Compound & System & Functional & Remark & Transition level above valence band of 4H-SiC (-1/-2) [eV] & Transition level below conduction band of 4H-SiC (-1/-2) [eV] & Transition level above valence band of amorphous SiO2 (-1/-2) [eV] & Transition level below conduction band of amorphous SiO2 (-1/-2) [eV] & Transition level above valence band of 4H-SiC (-2/-3) [eV] & Transition level below conduction band of 4H-SiC (-2/-3) [eV] \\
\hline
Si vacancy near the SiO2/4H-SiC(0001) and (000-1) interfaces & 3.8 Å into the 4H-SiC from interface 2, the C face, (000-1), of 4H-SiC against SiO2, at a site bonded to 4 C & HSE & one site in one model; this method missed its lab check & 2.44 & 0.69 & 4.85 & 2.62 & 2.93 & 0.20 \\